## Ti6ON2 [P42/mnm], (113) surface
DFT-r2SCAN results
E_surf: 2.27 J m⁻²

## Co3Ga (21-30) [P63/mmc]
DFT-r2SCAN results
E_surf: 1.65 J m⁻²

## LaNi3B (011) [Imma], no spin
DFT-r2SCAN results
E_surf: 1.40 J m⁻²

## hexagonal WC (21-30)
DFT-r2SCAN results
E_surf: 4.12 J m⁻²
expt.: WC (P-6m2): mean surface energy 2.8 J/m²